Calculated properties

We ran r2SCAN+rVV10 on the strontium yttrium silver sulfide SrYAgS3 (Cmcm) and found that its bulk modulus B is 59 GPa.